Formula, Space group, Case, Theory, Result
Y8IrZn2, C2/m, -, DFT-PBEsol, density of states N(E) averaged over approximately EF ± 0.4 eV 0.890 states/eV per atom; G_VRH 21.35 GPa; VRH Young's modulus 56.97 GPa; VRH Poisson's ratio 0.334; longitudinal acoustic velocity (polycrystalline average) 3.742 km/s; transverse wave speed cT in a polycrystalline solid 1.867 km/s
AsGa₄NP₂, "P3m1, #156", "neutral V_{As}, cell size N_atoms = 32", DFT-PBEsol, density of states N(E) averaged over approximately EF ± 0.4 eV 0.104 states/eV per atom
Au₄Ca₃Ge₂, "C2/m, #12", -, DFT-PBEsol, density of states N(E) averaged over approximately EF ± 0.4 eV 0.430 states/eV per atom
AlB2-type TiB2, P6/mmm, "Cl substituting for B, 1 in 16", DFT (r2SCAN), density of states N(E) averaged over approximately EF ± 0.4 eV 0.339 states/eV per atom
La2Ni2Ga, P4/mbm, "Au substituting for Ni, 1 in 12", DFT (r2SCAN), density of states N(E) averaged over approximately EF ± 0.4 eV 0.678 states/eV per atom
Al₉MoPtW, "P312, #149", "neutral V_{Al} (site 2 of 4), cell size N_atoms = 36", hybrid DFT (HSE06), density of states N(E) averaged over approximately EF ± 0.4 eV 0.335 states/eV per atom
Ti2InN, P63/mmc, "Mg substituting for Ti, 1 in 16", DFT-PBEsol, density of states N(E) averaged over approximately EF ± 0.4 eV 0.507 states/eV per atom
BiLa₆Se₅, "C2/m, #12", "S_{Se} (site 1 of 3), 1 out of 15", DFT (r2SCAN), density of states N(E) averaged over approximately EF ± 0.4 eV 0.556 states/eV per atom